DFT results

orthorhombic YRh2Zn3 intermetallic (space group Cmmm) | DFT-r2SCAN | volume: 16.4 A^3/atom